- ordered Hf0.25Zr0.75O2 (space group Amm2, #38): vdW-DF-cx (remark: doubtful) hole mass (harmonic mean over directions) 1.570 m_e